Computed values

Crystal & Case & Theory & Remark & E$_{vac}$ − E$_{VBM}$ averaged over both surfaces [eV] & Mean electron affinity of the two faces [eV] & Computed E$_{gap}$ (counting any surface states) [eV] \\
\hline
Pbcn HfO$_2$ (100) slab in vacuum (6 cation layers) & Miller indices referred to a 4.9 × 5.7 × 5.2 Å cell, under -1.5% biaxial strain, clean surfaces & one-shot HSE06 on r2SCAN+rVV10 orbitals and geometries & not checked against measurements; the k-mesh can miss a band edge & 8.36 & 2.89 & 5.47 \\
isolated slab with 2 metal-atom layers built from bulk ferroelectric Pca21 Hf$_{0.5}$Zr$_{0.5}$O$_2$ in the (010) orientation & polar axis along c, alternating Hf and Zr planes, clean surfaces & HSE06 on r2SCAN+rVV10 geometries & not checked against measurements; the film left that phase as it relaxed, and what it became depends on the search; the k-mesh can miss a band edge & 8.42 & 3.36 & 5.06 \\
unsupported (101) nanosheet comprising 8 cationic layers of m-ZrO$_2$ (P21/c) & zero adsorbate coverage & r2SCAN+rVV10 & not checked against measurements; the k-mesh can miss a band edge & 6.33 & 1.94 & 4.39 \\